Simulation summary

r2SCAN meta-GGA predicts that Y$_{2}$NiRuZn (space group #44) has an electrons per atom (filled shells, Zn 3d) of 9.9 and a band centre from the Fermi level (filled shells, Zn 3d) of -7.19 eV.

HSE06 hybrid DFT predicts that Co$_{2}$FeV$_{3}$(PO$_{4}$)$_{6}$ (space group #1) has a sizes of the largest moments within atomic spheres (Fe) of 4.05 μB, a sizes of the largest moments within atomic spheres (Co) of 2.71 μB and a sizes of the largest moments within atomic spheres (V) of 1.51 μB.

HSE06 hybrid DFT gives In$_{2}$PoS$_{4}$ (space group #87) a calculated least direct gap of 2.58 eV, a calculated band gap with spin-orbit coupling of 2.58 eV and a calculated least direct gap with spin-orbit coupling of 2.89 eV.

r2SCAN+rVV10 gives Pd2TiTe6 (space group C2/m) a unscreened plasma energy of free electrons of 2.55 eV, a least unscreened plasma energy over polarisations of 2.14 eV, a lowest plasmon of 17.31 eV, a sunlight absorbed by an opaque piece of 48 %, a daylight through a 10 nm film of 25 % and a width of hyperbolic range of 0.00 eV.

r2SCAN+U gives Ra2MnCmO6 (space group Fm-3m) a states at Fermi level with spin-orbit coupling of 0.29 per eV per atom.

r2SCAN+U predicts that Cs$_{2}$Fe(SO$_{4}$)$_{2}$·2H$_{2}$O (space group #2) has an energy above hull of 3 meV/atom and a density of 3.45 g/cm³.

r2SCAN meta-GGA gives Ti$_{5}$AgZn$_{4}$ (space group #123) a mean Bader charge (Ti) of 1.02 e, a mean Bader charge (Ag) of -0.99 e and a mean Bader charge (Zn) of -1.03 e.

r2SCAN meta-GGA predicts that Ag$_{6}$SeSF$_{2}$ (space group #1) has an elastic constant (C45) of 1.3 GPa, an elastic constant (C46) of -0.6 GPa and an elastic constant (C56) of -2.6 GPa.

r2SCAN meta-GGA gives Nb$_{4}$Rh$_{5}$Zn (space group #123) a permittivity at 633 nm (ε1) of -1.5 and a permittivity at 633 nm (ε2) of 34.

r2SCAN+rVV10 gives BaSn$_{2}$Bi (space group #8) an elastic constant (C46) of 4.7 GPa.

r2SCAN meta-GGA predicts that Ca$_{2}$BiSbO$_{6}$ (space group #146) has a nearest neighbours (Sb–O) of 1.97 Å, a nearest neighbours (Bi–O) of 2.24 Å and a nearest neighbours (Ca–O) of 2.31 Å.

r2SCAN meta-GGA predicts that Rh$_{3}$PdGe$_{2}$ (space group #26) has a mean Bader basin volume (Rh) of 15.3 Å³, a mean Bader basin volume (Pd) of 15.3 Å³ and a mean Bader basin volume (Ge) of 12.0 Å³.

r2SCAN meta-GGA gives Hf$_{4}$CAs$_{2}$N (space group #164) an absorption of a small sphere in water (400 to 700 nm) of 15 μm²/μm³ and an absorption of a small sphere in water (700 to 1350 nm) of 5.7 μm²/μm³.

r2SCAN meta-GGA gives NiIr (space group #12) a magnetic moment of 0.00 μB/atom.

r2SCAN+rVV10 gives Sr$_{2}$BiInSe$_{5}$ (space group #36) a bulk over shear modulus of 1.93, a longitudinal sound speed of 3.56 km/s, a transverse sound speed of 1.97 km/s, a mean sound speed of 2.20 km/s, a Debye temperature of 215 K and a minimum lattice thermal conductivity of 0.45 W/(m K).

r2SCAN+rVV10 predicts that C$_{10}$H$_{20}$N$_{2}$O$_{8}$ (space group #7) has an electron mass (along b) of 3.6 m_e and an electron mass (at 6° from c) of 17 m_e.

r2SCAN meta-GGA predicts that Cu$_{2}$HgSnTeS$_{3}$ (space group #8) has an absorption of a small sphere in water (400 to 700 nm) of 9.8 μm²/μm³ and an absorption of a small sphere in water (700 to 1350 nm) of 3.7 μm²/μm³.

r2SCAN+rVV10 gives C$_{6}$H$_{4}$PbS$_{2}$ (space group #14) a mean Bader basin volume (Pb) of 27.5 Å³, a mean Bader basin volume (C) of 10.2 Å³, a mean Bader basin volume (H) of 5.8 Å³ and a mean Bader basin volume (S) of 27.5 Å³.

r2SCAN + SOC predicts that CdC$_{10}$N$_{2}$H$_{8}$I$_{2}$ (space group #65) has a r2SCAN gap with the coupling of 1.78 eV.

r2SCAN+rVV10 predicts that MgSb$_{2}$Te$_{4}$ (space group #166) has a field gradient Vzz (Mg) of 0.016 ×10²¹ V/m², a field gradient's asymmetry (Mg) of 0.00, a quadrupole coupling size (Mg) of 0.077 MHz, a highest NQR line (Mg) of 0.023 MHz, a field gradient Vzz (Sb) of 0.53 ×10²¹ V/m² and a field gradient's asymmetry (Sb) of 0.00.

r2SCAN meta-GGA predicts that ordered Ta$_{0.75}$Nb$_{0.25}$Mo$_{2}$ (space group #71) has a resistivity times mean free path along worst axis of 10.5 ×10⁻¹⁶ Ω m².

r2SCAN+rVV10 predicts that InSn3Te4 (space group P4/mmm) has a states at the Fermi level of 0.19 per eV per atom.

r2SCAN + SOC predicts that TiFeCoNi (space group #47) has a spin magnetisation of 0.69 T.

r2SCAN meta-GGA predicts that DyNi₄As₂ (space group P4₂/mnm) has a shear modulus of 69.9 GPa, a Young's modulus of 183 GPa, a Poisson ratio of 0.31, a density of 9.40 g/cm³, a hydrostatic bulk modulus of 162 GPa and a universal anisotropy index of 0.20.